Task: estimate the r2SCAN result for Zr<sub>4</sub>CO (P2/m, no. 10).
Answer: volume magnetization μ<sub>0M</sub> 0.087 T and Fermi-level spin polarization -12 %

Task: estimate the r²SCAN+U result for Mo<sub>12</sub>Zn<sub>11</sub>CuO<sub>48</sub> (P1, no. 1).
Answer: volume magnetization μ<sub>0M</sub> 0.011 T

Task: estimate the r2SCAN result for RuFePuU (F-43m, no. 216).
Answer: volume magnetization μ<sub>0M</sub> 0.46 T and Fermi-level spin polarization 36 %

Q: What does r2SCAN give for Zn<sub>2</sub>ScLa (P4/mmm, no. 123)?
A: The volume magnetization μ<sub>0M</sub> is 0.067 T and the Fermi-level spin polarization is 3 %.